DFT results

According to optB88-vdW//rev-vdW-DF2, the conversion of surface-bound MoCl₅ and SiH₃ into surface-bound MoCl₄ and SiH₃Cl on Mo(321) (remark: this method puts whole depositions too far uphill) has a reaction energy (each species adsorbed separately) of 0.55 eV. At the detailed balance with unit sticking on rev-vdW-DF2 level, Ru(C2H5)Cp(CO)2 adsorbed on Ru(10-15) (remark: this method missed its lab check on binding energies) shows a log10 of the desorption rate constant in s⁻¹ (200 °C) of -18.2, a log10 of the desorption rate constant in s⁻¹ (300 °C) of -11.6 and a log10 of the desorption rate constant in s⁻¹ (400 °C) of -7.0. At the r2SCAN level, an O atom (bonded to 1 In, 1 Ga and 2 Zn; 2.57 Å from the defect) at interstitial H (charge -1; as H on metal; nearest metals Zn at 1.8 Å, Zn at 2.0 Å, Ga at 2.0 Å, Ga at 2.8 Å and Zn at 3.1 Å) in melt-quenched amorphous InGaZnO₄ (quench rate 3 K/ps) (remark: such values missed their lab check; a learned potential made the glass; usually not the lowest form at this charge) shows a quadrupole coupling C_Q of ¹⁷O of -1.68 MHz and a field-gradient asymmetry η of 0.79. According to ωB97M(2)//PBE0-D3(BJ), the gas-phase reaction Pd(mmp)2 → Pd(mmp) + mmp (mmp: 1-methoxy-2-methyl-2-propoxo) (remark: not checked against measurements) has a bond dissociation enthalpy at 298 K of 347.3 kJ/mol. According to r2SCAN ΔSCF on r2SCAN+rVV10 geometries, a C atom (bonded to 3 C) of intact adsorbed Pt(MeCp)Me3 on bare Si(100), with buckled dimers (p(2×2)) (coverage 0.85 per nm²) (remark: not checked against measurements; partly dissociated, with a bond stretched by over 18%; at best metastable, as a reacted form is lower; less sure, as electrons probably drifted into a level that the hole pulls down) has a core-level C 1s binding-energy shift (relative to C bonded to 3 C and Pt in gaseous Pt(MeCp)Me3) of -1.02 eV and a final-state (screening) part of the C 1s shift (relative to C bonded to 3 C and Pt in gaseous Pt(MeCp)Me3) of -1.31 eV. At the ωB97M-V/SMD//B3LYP-D4 level, the second transition state in the aqueous cleavage of the Si-Si bond of SiH(SiH3)2-SiH3 (a cluster model of silicon) by water (helped by F⁻) (3 further explicit waters, etchant at 1 mol/L, associative path; at this point: Si-Si breaks) shows a Si-Si Wiberg bond order (bond to the leaving group) of 0.30, an intrinsic atomic orbital charge on the central Si of 0.56 e and an intrinsic atomic orbital charge on the leaving Si of -0.15 e. At the harmonic transition-state theory on optB88-vdW//rev-vdW-DF2 level, CH₃NH* → CH₃N* + H* on N/Ti-terminated TiN(100) (remark: the same calculation in rev-vdW-DF2 missed its lab check on barriers) shows a log10 of the forward rate constant in s⁻¹ (200 °C) of -2.0, a log10 of the forward rate constant in s⁻¹ (300 °C) of 0.6, a log10 of the forward rate constant in s⁻¹ (400 °C) of 2.4 and a log10 of the backward rate constant in s⁻¹ (300 °C, per site at unit coverages) of 7.0. According to HSE06, a hydrogen interstitial defect adjacent to a hydrogen interstitial defect in diamond-cubic Ge (Fd3̄m, no. 227) (at the measured lattice, charge 0, Cs symmetry, local vibrational mode: the 3rd highest of 4, mainly a rattling of the whole H2 molecule) (remark: the cell may be too small) has a harmonic wavenumber (64-site cell, one k-point) of 746 cm-1. At the transition-state theory on HSE06-D3(BJ)//r2SCAN+rVV10 level, the reaction [C2H3O2]* + Ti(NMe2)4 → NMe2* + [C2H3O2]Ti(NMe2)3 (Ti(NMe2)4 = tetrakis(dimethylamido)titanium) at a full inhibitor layer of acetic acid (bound by AcOH + OH* → C2H3O2* + H2O; 3.4 per nm²), less one molecule per cell, on amorphous SiO₂ with 4.1 OH/nm² (10 Pa gas pressure, 1.45 nm² cell) (remark: not checked against measurements; an unconfirmed saddle; one patch of a glass that a learned potential made; the separated products may be too high; the slab has a lower form; with estimated vibrations) shows a log10 of the net rate per site in s⁻¹, ignoring competing reactions (150 °C) of -7.9, a log10 of the net rate per site in s⁻¹, ignoring competing reactions (250 °C) of -7.6 and a log10 of the net rate per site in s⁻¹, ignoring competing reactions (350 °C) of -7.4. According to HSE06-D3(BJ)//r2SCAN+rVV10, the reaction Zr* + pyridine(g) → Zr(py)* (py = pyridine) at a top Zr atom (originally bonded to 6 F) on β-ZrF4(100) (1.54 nm² cell) (remark: not checked against measurements) has a reaction energy of the ligand's uptake of -1.70 eV. At the r2SCAN level, a Ga atom (with a share of the trapped electrons; neighbours O at 1.84, 1.87 and 2.29 Å; nearest metal Ga at 2.48 Å; 1.45 Å from the defect) at an O vacancy (charge 0; the missing O was bonded to 1 In and 2 Ga; nearest metals Ga at 1.4 Å, Ga at 1.7 Å, In at 2.3 Å, Ga at 3.5 Å and Zn at 3.6 Å) in amorphous mixed oxide of indium, gallium and zinc in the atomic proportions 2:3:1 (remark: not checked against measurements; a learned potential made the glass; with the core hole its sign may differ) shows an initial-state Ga 1s binding-energy shift (relative to its element's mean in the defect-free film) of 0.40 eV and an initial-state Ga 1s binding-energy shift (relative to the same atom without the defect) of 0.37 eV. According to HSE06-D3(BJ)//r2SCAN+rVV10, the ligand transfer F* + TiCl4 → Cl* + TiFCl3, which hands Cl to a top Ga atom (originally bonded to 5 F) on fivefold site on the (011̄2) surface of GaF₃ (periodic surface cell, 2.01 nm² in area) (remark: r2SCAN+rVV10 missed its lab check on barriers; no saddle was found; the ligand ends on another atom) has an activation barrier (from the adsorbed state) of 0.99 eV and an overall barrier (largest rise from any state to a later one, desorption included) of 0.99 eV.